{"compound": "the second intermediate in the aqueous cleavage of the Si-N bond of SiF3-NHCH3 (a cluster model of SiCN) by acid hydrolysis with H3O⁺", "system": "3 further explicit waters, etchant at 1 mol/L, associative path; at this point: adduct", "method": "B3LYP-D4/C-PCM", "Si(central)–N(leaving) bond length [Å]": 1.931, "Si–O distance to the incoming group [Å]": 1.665, "new bond–leaving group bond angle [degrees]": 89}